r2SCAN+U shifted to the HSE06 gap predicts that Li₂CdFeF₆ in P1, no. 1 has a direct optical absorption onset E_onset at 1 μm⁻¹ of 5.74 eV, a calculated optical absorption onset relative to E_g of 3.11 eV, a direct optical absorption onset E_onset at 10 μm⁻¹ of 7.05 eV, a direct absorption coefficient at 589 nm of 0.00 per μm and a theoretical maximum power conversion efficiency of a 0.5 μm thick solar cell from direct absorption of 0.2 %.
r2SCAN+rVV10 shifted to the HSE06 gap gives C₆I₂F₄ in P2₁/c, no. 14 a direct optical absorption onset E_onset at 1 μm⁻¹ of 4.27 eV, a calculated optical absorption onset relative to E_g of 0.24 eV, a direct optical absorption onset E_onset at 10 μm⁻¹ of 4.68 eV, a direct absorption coefficient at 589 nm of 0.00 per μm and a theoretical maximum power conversion efficiency of a 0.5 μm thick solar cell from direct absorption of 0.0 %.
r2SCAN+rVV10 shifted to the HSE06 gap predicts that HfNF in Pmmn has a direct optical absorption onset E_onset at 1 μm⁻¹ of 3.47 eV, a calculated optical absorption onset relative to E_g of 0.00 eV, a direct optical absorption onset E_onset at 10 μm⁻¹ of 4.48 eV, a direct absorption coefficient at 589 nm of 0.00 per μm and a theoretical maximum power conversion efficiency of a 0.5 μm thick solar cell from direct absorption of 1.4 %.
r2SCAN+U shifted to the HSE06 gap gives KMnScF₆ in P3̄1c, no. 163 a direct optical absorption onset E_onset at 1 μm⁻¹ of 6.03 eV, a calculated optical absorption onset relative to E_g of 0.32 eV, a direct optical absorption onset E_onset at 10 μm⁻¹ of 9.19 eV, a direct absorption coefficient at 589 nm of 0.00 per μm and a theoretical maximum power conversion efficiency of a 0.5 μm thick solar cell from direct absorption of 0.0 %.